First-principles data

GeOsRu₃Sn₃ [P1, no. 1] / HSE06 (remark: doubtful: it includes the strain energy of another functional's geometry) / ΔE_mix vs. R3 Ru₄GeSn₃ and R3 Os₄GeSn₃: -4.253 meV per atom
GeOs₂Ru₂Sn₃ [P1, no. 1] / HSE06 (remark: doubtful: it includes the strain energy of another functional's geometry) / ΔE_mix vs. R3 Ru₄GeSn₃ and R3 Os₄GeSn₃: -9.686 meV per atom